First-principles data

Calculations on the reaction SiHCl3(g) → SiCl3* + H* (dissociative adsorption) at the two atoms of one dimer (bare Si and bare Si) on otherwise H-passivated Si(001)-2×1 surface (lateral cell area of 2.36 nm²) with transition-state theory on RPBE//r2SCAN+rVV10 (remark: r2SCAN+rVV10 missed its lab check on barriers) yield a log10 of the rate in s⁻¹ per unoccupied site for gas-phase reactant at 1 Torr crossing the barrier at 400 °C of -4.3, a log10 of the rate in s⁻¹ per unoccupied site for gas-phase reactant at 1 Torr crossing the barrier at 600 °C of -3.0, a log10 of the rate in s⁻¹ per unoccupied site for gas-phase reactant at 1 Torr crossing the barrier at 800 °C of -2.1 and a log10 of the rate in s⁻¹ per unoccupied site for gas-phase reactant at 1 Torr crossing the barrier at 1000 °C of -1.5.
Calculations on the etch step (*O)2SiF2 + H2O(g) → (*O)SiF2(OH) + *OH (H2O breaking the Si-O back bond) on amorphous SiO<sub>2</sub> surface with an OH density of 4.1 nm⁻² (Si site, starting bonds (Å): F 1.58, F 1.58, O 1.59, O 1.61, cell 1.45 nm²) with transition-state theory on rev-vdW-DF2//r2SCAN+rVV10 (remark: r2SCAN+rVV10 missed its lab check on barriers; one patch of a glass that a learned potential made; one site of one small amorphous model; the reference surface relaxed to a lower form; the surface is metastable, as it has a lower form) yield a base-10 logarithm of the forward rate per unoccupied site in s⁻¹, from the gas at 1 Torr, 25 °C of -7.3, a base-10 logarithm of the forward rate per unoccupied site in s⁻¹, from the gas at 1 Torr, 250 °C of -3.4, a base-10 logarithm of the forward rate per unoccupied site in s⁻¹, from the gas at 1 Torr, 600 °C of -1.2, a log10 of the first-order rate constant in s⁻¹ for reaction of the adsorbed reactant at 25 °C of -0.9, a log10 of the first-order rate constant in s⁻¹ for reaction of the adsorbed reactant at 250 °C of 4.9 and a log10 of the first-order rate constant in s⁻¹ for reaction of the adsorbed reactant at 600 °C of 8.0.
Calculations on the reaction SnCl4(g) + H* → SnCl3* + HCl(g) (exchange with a surface group; the two bonds swap partners) at a surface Ge atom on Ge(110):H (lateral cell area of 1.36 nm²) with transition-state theory on RPBE//r2SCAN+rVV10 (remark: not checked against measurements) yield a log10 of the rate in s⁻¹ per unoccupied site for gas-phase reactant at 1 Torr crossing the barrier at 300 °C of -16.2, a log10 of the rate in s⁻¹ per unoccupied site for gas-phase reactant at 1 Torr crossing the barrier at 400 °C of -13.4 and a log10 of the rate in s⁻¹ per unoccupied site for gas-phase reactant at 1 Torr crossing the barrier at 500 °C of -11.4.
With transition-state theory on RPBE//r2SCAN+rVV10, we obtain for the etch step (*N)2(*NH)Si(OH) + HF(g) → (*N)2SiF(OH)···*NH2 (HF adding across the Si-N back bond (to *NH), with a neighbouring group of the surface as the proton's relay) on (0001)-oriented β-Si<sub>3</sub>N<sub>4</sub> covered by OH and NH species at respective areal densities of 6.0 and 6.0 per nm² (1.50 nm² slab model) (remark: r2SCAN+rVV10 missed its lab check on barriers; the surface is metastable, as it has a lower form) a log10 of the forward rate per vacant site (s⁻¹) from the gas at a reactant partial pressure of 1 Torr and 25 °C of -18.2, a log10 of the forward rate per vacant site (s⁻¹) from the gas at a reactant partial pressure of 1 Torr and 250 °C of -9.4, a log10 of the forward rate per vacant site (s⁻¹) from the gas at a reactant partial pressure of 1 Torr and 600 °C of -4.8, a base-10 logarithm of the first-order rate constant in s⁻¹ for reaction of the adsorbed reactant at 25 °C of -11.0 and a base-10 logarithm of the first-order rate constant in s⁻¹ for reaction of the adsorbed reactant at 250 °C of -1.0.
With transition-state theory on rev-vdW-DF2//r2SCAN+rVV10, we obtain for the etch step (*Si)2GeCl2 + Cl2(g) → (*Si)GeCl3 + *SiCl (Cl2 breaking the Ge-Si back bond; once the site has reacted with 1 Cl2) on Si<sub>0.5</sub>Ge<sub>0.5</sub>(100)-(2×1) with one Cl per dimer atom (Ge site, starting bonds (Å): Cl 2.14, Cl 2.24, Si 2.37, Si 2.46, cell 1.22 nm²) (remark: r2SCAN+rVV10 missed its lab check on barriers; a lower path may exist; includes the strain of a crowded layer; one random arrangement of the alloy) a base-10 logarithm of the forward rate per unoccupied site in s⁻¹, from the gas at 1 Torr, 25 °C of -4.0, a base-10 logarithm of the forward rate per unoccupied site in s⁻¹, from the gas at 1 Torr, 250 °C of -1.3, a base-10 logarithm of the forward rate per unoccupied site in s⁻¹, from the gas at 1 Torr, 600 °C of 0.2, a log10 of the first-order rate constant in s⁻¹ for reaction of the adsorbed reactant at 25 °C of 2.9 and a log10 of the first-order rate constant in s⁻¹ for reaction of the adsorbed reactant at 250 °C of 6.6.
Calculations on the reaction SiH3CH3(g) → SiH2CH3* + H* (dissociative adsorption) at the two atoms of one dimer (bare Si and bare Si) on clean silicon (001) 2×1 surface with one phosphorus atom in the nearest like top-layer site not bonded to the site (lateral cell area of 2.36 nm²) with transition-state theory on HSE06-D3(BJ)//r2SCAN+rVV10 (remark: r2SCAN+rVV10 missed its lab check on barriers) yield a log10 of the rate in s⁻¹ per unoccupied site for gas-phase reactant at 1 Torr crossing the barrier at 400 °C of 4.1, a log10 of the rate in s⁻¹ per unoccupied site for gas-phase reactant at 1 Torr crossing the barrier at 600 °C of 3.6, a log10 of the rate in s⁻¹ per unoccupied site for gas-phase reactant at 1 Torr crossing the barrier at 800 °C of 3.3, a log10 of the rate in s⁻¹ per unoccupied site for gas-phase reactant at 1 Torr crossing the barrier at 1000 °C of 3.2, a log₁₀ of the first-order rate constant for reaction from the adsorbed state, in s⁻¹, at 400 °C of 9.5 and a log₁₀ of the first-order rate constant for reaction from the adsorbed state, in s⁻¹, at 600 °C of 10.1.
With transition-state theory on rev-vdW-DF2//r2SCAN+rVV10, we obtain for the reaction SiH4(g) + H* → SiH3* + H2(g) (exchange with a surface group; the molecule's H atom bonds to the surface group's H atom, and the rest of the molecule stays on the surface) at a surface N atom on GaN (000-1) face covered with adsorbed hydrogen (fractional H surface coverage 0.75, slab supercell with 1.05 nm² surface area per side) (remark: not checked against measurements) a log10 of the rate in s⁻¹ per unoccupied site for gas-phase reactant at 1 Torr crossing the barrier at 700 °C of 0.6, a log10 of the rate in s⁻¹ per unoccupied site for gas-phase reactant at 1 Torr crossing the barrier at 900 °C of 1.0, a log10 of the rate in s⁻¹ per unoccupied site for gas-phase reactant at 1 Torr crossing the barrier at 1100 °C of 1.3 and a log₁₀ of the first-order rate constant for reaction from the adsorbed state, in s⁻¹, at 700 °C of 9.4.
With transition-state theory on r2SCAN+rVV10, we obtain for the reaction O-GaMe2* + H2O → O-GaMe(OH)* + CH4 (co-reactant's ligand exchange; following O-H* + GaMe3 → O-GaMe2* + CH4; the grafted Ga is bonded to one O and one OH of the surface) on hydroxylated wurtzite ZnO(0001), with 5.6 bridging OH per nm² (1.08 nm² cell) (remark: this method missed its lab check on barriers; the barrier may be largely the molecule's release from another site; the polar slab has an unscreened field) a log10 of the rate in s⁻¹ per unoccupied site for gas-phase reactant at 1 Torr crossing the barrier at 300 °C of 1.8, a log10 of the rate in s⁻¹ per unoccupied site for gas-phase reactant at 1 Torr crossing the barrier at 400 °C of 1.8, a log₁₀ of the first-order rate constant for reaction from the adsorbed state, in s⁻¹, at 100 °C of -2.4, a log₁₀ of the first-order rate constant for reaction from the adsorbed state, in s⁻¹, at 200 °C of 0.8, a log₁₀ of the first-order rate constant for reaction from the adsorbed state, in s⁻¹, at 300 °C of 3.0 and a log₁₀ of the first-order rate constant for reaction from the adsorbed state, in s⁻¹, at 400 °C of 4.5.
Calculations on the reaction N2(g) → N2* (addition to dangling bonds; one N atom bonds to each site) at two neighbouring top atoms (bare C and bare C) on 4H-SiC(000-1) that is otherwise covered with H (lateral cell area of 0.98 nm²) with transition-state theory on ωB97M-V//r2SCAN+rVV10 (remark: r2SCAN+rVV10 missed its lab check on barriers; a spin crossing wasn't calculated; its electronic state is in doubt) yield a log10 of the rate in s⁻¹ per unoccupied site for gas-phase reactant at 1 Torr crossing the barrier at 1100 °C of 0.5, a log10 of the rate in s⁻¹ per unoccupied site for gas-phase reactant at 1 Torr crossing the barrier at 1350 °C of 1.0 and a log10 of the rate in s⁻¹ per unoccupied site for gas-phase reactant at 1 Torr crossing the barrier at 1600 °C of 1.4.
Calculations on the ligand transfer F* + SiHCl(CH3)2 → H* + SiFCl(CH3)2, which hands H to a top Al atom (originally bonded to 2 O and 2 F) on amorphous Al2O3 with 7.2 F per nm² (1.11 nm² cell) with transition-state theory on ωB97M-V//r2SCAN+rVV10 (remark: r2SCAN+rVV10 missed its lab check on barriers; one patch of a glass that a learned potential made; the barrier may be largely the molecule's release from another site; the surface is metastable, as it has a lower form) yield a base-10 logarithm of the forward rate per unoccupied site in s⁻¹, from the gas at 1 Torr, 150 °C of -5.3, a base-10 logarithm of the forward rate per unoccupied site in s⁻¹, from the gas at 1 Torr, 250 °C of -4.3, a base-10 logarithm of the forward rate per unoccupied site in s⁻¹, from the gas at 1 Torr, 350 °C of -3.6, a log10 of the first-order rate constant in s⁻¹ for reaction of the adsorbed reactant at 150 °C of -2.9, a log10 of the first-order rate constant in s⁻¹ for reaction of the adsorbed reactant at 250 °C of 0.0 and a log10 of the first-order rate constant in s⁻¹ for reaction of the adsorbed reactant at 350 °C of 2.0.
With transition-state theory on RPBE//r2SCAN+rVV10, we obtain for the ligand transfer F* + SiCl(CH3)3 → Cl* + SiF(CH3)3, which hands Cl to a top La atom (originally bonded to 9 F) on (0001) LaF<sub>3</sub> (A = 1.33 nm² per surface cell) (remark: r2SCAN+rVV10 missed its lab check on barriers) a base-10 logarithm of the forward rate per unoccupied site in s⁻¹, from the gas at 1 Torr, 150 °C of -19.6, a base-10 logarithm of the forward rate per unoccupied site in s⁻¹, from the gas at 1 Torr, 250 °C of -15.9 and a base-10 logarithm of the forward rate per unoccupied site in s⁻¹, from the gas at 1 Torr, 350 °C of -13.5.
With transition-state theory on HSE06-D3(BJ)//r2SCAN+rVV10, we obtain for the reaction Al(CH3)3(g) → Al(CH3)2* + CH3* (dissociative adsorption) at the two atoms of one dimer (bare As and bare As) on clean GaAs(001)-c(4×4)β (the dimer is the middle one of its block, 1.28 nm² cell) (remark: r2SCAN+rVV10 missed its lab check on barriers) a log10 of the rate in s⁻¹ per unoccupied site for gas-phase reactant at 1 Torr crossing the barrier at 400 °C of -4.9, a log10 of the rate in s⁻¹ per unoccupied site for gas-phase reactant at 1 Torr crossing the barrier at 550 °C of -3.9, a log10 of the rate in s⁻¹ per unoccupied site for gas-phase reactant at 1 Torr crossing the barrier at 700 °C of -3.2, a log₁₀ of the first-order rate constant for reaction from the adsorbed state, in s⁻¹, at 400 °C of 1.5, a log₁₀ of the first-order rate constant for reaction from the adsorbed state, in s⁻¹, at 550 °C of 3.5 and a log₁₀ of the first-order rate constant for reaction from the adsorbed state, in s⁻¹, at 700 °C of 4.8.